DFT results

DFT-r2SCAN run on HfZrO4 (P21/c) finished: G-modulus = 100 GPa, E = 260 GPa
DFT-PBEsol run on (112)-oriented AlLa3 surface (I4/mmm, No. 139) finished: work function φ = 3.2 eV
DFT-HSE06 run on NbNa2I6 (R-3, No. 148) finished: calculated minimum direct band gap = 1.14 eV, calculated Eg^SOC = 1.09 eV
DFT-HSE06 run on BeZnMg2Te4 (I-4, No. 82) finished: calculated energy band gap = 3.1 eV
r2SCAN+rVV10 run on (112)-oriented Zn3Co surface (I4/mmm, No. 139) finished: surface formation energy = 1.6 J m-2
DFT-r2SCAN run on Pd2PtSe (Cmcm) finished: G-modulus = 20 GPa, E = 57 GPa
DFT-r2SCAN run on K4CdAs2 (R-3m) finished: formation enthalpy = -0.6 eV/atom
DFT-r2SCAN run on (310)-oriented InSiO6As surface (C2, No. 5) (remark: may be polar) finished: surface formation energy = 1.2 J m-2
PBE0 run on Al23GdGe6O48 (Pm, No. 6) (remark: the magnetic order is undecided) finished: largest atomic magnetic moment = 6.81 μ_B, magnetisation μ0M = 0.11 T
r2SCAN+rVV10 run on In3LaTe6 (P4/ncc, No. 130) finished: net magnetization = 0.0 Bohr magnetons per atom
r2SCAN+rVV10 run on Cd2OF2 (Ibca, No. 73) finished: G-modulus = 23 GPa, E = 65 GPa
DFT-r2SCAN run on VGd2O2Se2 (C2/m, No. 12), neutral vanadium monovacancy (v_V) finished: net moment change per monovacancy (ΔM_vac) = 2.27 μ_B